Computed values

Ba2CuTeO6 (I4/mmm) was studied in HSEsol, where its calculated bandgap equals 2.35 eV.
Within DFT (r2SCAN), Al7N2P4As (R3m) (remark: doubtful: the gap is so narrow that the bands may be crossed or inverted) is found to have a calculated bandgap of 0.13 eV.
Within TASK, wurtzite ZnO (P63mc) ((10-10)-plane biaxial strain: +1.6%, cell clamped out of plane) is found to have a calculated bandgap of 1.98 eV. When unstrained ZnO (P63mc) is measured, the band gap is 3.4 eV (0 K).
Within hybrid DFT (HSE06), GaAl2As3 (Pmn21) is found to have a calculated bandgap of 2.04 eV.
Within hybrid DFT (HSE06), BaCdCO3F2 (P63/m) is found to have a calculated bandgap of 5.51 eV.
Within hybrid DFT (HSE06), BaSrPt (I4mm) is found to have a calculated bandgap of 0.00 eV.
Within BEEF-vdW, RePt8 (I4/mmm) is found to have a calculated bandgap of 0.00 eV.
Within HISS+SOC, HfTaW (Imma) is found to have a calculated bandgap of 0.00 eV.